Mo(C6H6)2 on the (110) surface of molybdenum precovered with 9.1 CO species per nm², surface cell area 1.75 nm²
functional: rev-vdW-DF2
remark: the program warned about an electronic state
shortest bond from adsorbate C to surface Mo: 2.37 Å
longest Mo-C bond length within the adsorbate: 2.31 Å
longest C-C bond length within the adsorbate: 1.49 Å